Simulation summary

titanium indium tin nitride (Ti₄InSnN₂) (P6̄m2)
functional: r2SCAN meta-GGA
(ρλ)_max (worst transport axis): 29.2 ×10⁻¹⁶ Ω m²

intermetallic Zr₂Pd₄Cu₃ (C2/m)
functional: r2SCAN meta-GGA
(ρλ)_max (worst transport axis): 24.0 ×10⁻¹⁶ Ω m²